- PH3 adsorbed on Si(100)-(2×1), with one H on each dimer atom, coverage 0.85 per nm², intact: r²SCAN+rVV10 shortest nonbonded P···H distance between adsorbate P and surface H 2.85 Å, largest adsorption-induced change in P-H bond length -0.002 Å
- P(NMe2)3 adsorbed on hydroxylated α-Al2O3(0001), with 15.3 bridging OH per nm², coverage 0.73 per nm², intact: r²SCAN+rVV10 shortest nonbonded P···H distance between adsorbate P and surface H 2.44 Å, largest adsorption-induced change in C-H bond length -0.013 Å, largest adsorption-induced change in P-N bond length -0.012 Å